Simulation summary

1. SnP₂H₈Br₆ [Fm3̄m]: r2SCAN+rVV10 average electron effective mass 0.39 m₀
2. YSc₂S₂ [R3̄m]: r2SCAN ε″ (interband, 0.5 eV) 52, ε″ (interband, 0.75 eV) 42, ε″ (interband, 1 eV) 34, ε″ (interband, 1.25 eV) 24, ε″ (interband, 1.5 eV) 17, ε″ (interband, 2 eV) 9.7
3. Ti₂RuIr [P4/mmm]: r2SCAN avg. Bader vol. (Ti) 9.0 Å3, avg. Bader vol. (Ru) 19.4 Å3, avg. Bader vol. (Ir) 21.1 Å3
4. Cs₂CeP₂S₇ [C2]: r2SCAN+rVV10 shifted to the HSE06 gap static refractive index n(0) 1.94, electronic dielectric constant 3.78, real part of the complex refractive index at 589 nm 1.99, double refraction at long wavelengths 0.089, double refraction for 589 nm light 0.098, constringence 32
5. ferric titanate [P1]: r2SCAN+U average Fe Bader charge 1.93 e, average Ti Bader charge 2.38 e, average O Bader charge -1.25 e
6. C₂H₈NCl [P2₁/m]: r2SCAN + spin-orbit coupling hole-band spin splitting 0.00 meV, valence-band spin-splitting constant 0.00 eV Å, conduction-band spin splitting 0.00 meV, k-linear conduction-band spin-splitting coefficient 0.00 eV Å
7. RbCdFe2Cl8 [C2/m]: r2SCAN+U+rVV10 local magnetic moment on Fe 3.71 Bohr magnetons
8. BaPuO₂(TeO₃)₂ [C2/m]: r2SCAN+rVV10 shifted to the HSE06 gap static refractive index n(0) 2.01, electronic dielectric constant 4.03, real part of the complex refractive index at 589 nm 2.07, double refraction at long wavelengths 0.183, double refraction for 589 nm light 0.181, constringence 18
9. CsNa₂Cl₃·2H₂O [C2/c]: r2SCAN average electron effective mass 0.44 m₀
10. Zn₇Al [I4/mmm]: r2SCAN CIE L* 95, a* (CIELAB colour) 3, b* 12, C* 12
11. CaPd6Bi2 [P-3m1]: r2SCAN ε″ (interband, 0.5 eV) 38, ε″ (interband, 0.75 eV) 37, ε″ (interband, 1 eV) 28, ε″ (interband, 1.25 eV) 23, ε″ (interband, 1.5 eV) 20, ε″ (interband, 2 eV) 15
12. IrAlSi [Amm2]: r2SCAN N_5d(E_F) of Ir in states/(eV·Ir atom) 0.25, N_3p(E_F) of Al in states/(eV·Al atom) 0.16, N_3p(E_F) of Si in states/(eV·Si atom) 0.21
13. Li₅Sn₂ [R3̄m]: r2SCAN ΔH_f -0.44 eV atom⁻¹ [experiment: formation enthalpy -282 kJ/mol (δ)]
14. Sc3Ni2Al [Fd-3m]: r2SCAN CIE L* 80, a* (CIELAB colour) 0.00, b* 5, C* 5
15. Y3Sn2Si2 [C2/m]: r2SCAN unscreened Drude plasma energy 3.34 eV, minimum unscreened ħω_p over polarizations 2.94 eV, lowest plasmon energy 14.67 eV, solar absorptance at zero transmittance 48 %, visible light transmittance of a 10 nm film 27 %, energy width ΔE of the hyperbolic window 0.00 eV
16. Tl₃UTe₄ [P2/c]: r2SCAN+rVV10 V/N 35.9 Å³/atom
17. Ti₂Co₂Ga [P4/mbm]: r2SCAN reflectance at a wavelength of 450 nm 57 %, reflectance at a wavelength of 550 nm 58 %, reflectance at a wavelength of 633 nm 56 %, reflectance at a wavelength of 650 nm 56 %
18. Pd₂PtZn₃ [P4/mmm]: r2SCAN small-sphere absorption in water over the 400–700 nm range 23 μm²/μm³, small-sphere absorption in water over the 700–1350 nm range 5.5 μm²/μm³
19. Mn5O8 [C2/m]: r2SCAN+U C46 -14.3 GPa
20. Mg₅Pd₃Ag [P6₃/mcm]: r2SCAN ΔH_f -0.48 eV atom⁻¹
21. Cs₂NiP₂S₆ [P2₁/c]: r2SCAN+rVV10 band center ε_3p − E_VBM of occupied S states -2.57 eV
22. TaRu₂Zn [P4/mmm]: r2SCAN ε″ (interband, 0.5 eV) 43, ε″ (interband, 0.75 eV) 13, ε″ (interband, 1 eV) 7.3, ε″ (interband, 1.25 eV) 12, ε″ (interband, 1.5 eV) 15, ε″ (interband, 2 eV) 21
23. La₈As₃P₄ [C2/m]: r2SCAN+rVV10 electronic DOS at the Fermi energy 0.39 per eV per atom
24. Mn₄Co₁₁Ge₅ [R3̄m]: r2SCAN electronic DOS at the Fermi energy 0.37 per eV per atom